Simulation summary

| Compound | Case | Functional | Remark | Mean distance between titanium and its coordinating neighbours [angstrom] | CN_eff(Ti) | Mean distance between dysprosium and its coordinating neighbours [angstrom] | CN_eff(Dy) |
|---|---|---|---|---|---|---|---|
| anatase TiO2 with 1 Dy for Ti and 1 F for O in 16 formula units | lowest arrangement found, stress-free, space group Pm | r2SCAN+rVV10 | not checked against measurements | 1.942 | 5.8 | 2.194 | 5.8 |